Crystal, System, Method, Remark, Result
"dicobalt hexacarbonyl tert-butylacetylene adsorbed on hydroxylated bixbyite In2O3(111), with 3.4 bridging OH per nm²", "adsorbed without dissociation, 0.56/nm²", HSE06-D3//r²SCAN+rVV10, not checked against measurements; a bond of the surface opens, adsorption energy (negative if bound) -1.37 eV
vtms adsorbed on Al/Cu-terminated η2-CuAl(001) (axes b < c < a), "vtms: vinyltrimethylsilane, SiC5H12", RPBE//rev-vdW-DF2, the same calculation in rev-vdW-DF2 missed its lab check, "adsorption energy (negative if bound) -0.66 eV; formation energy (against CH4(g), SiH4(g) and H2(g)) 3.02 eV"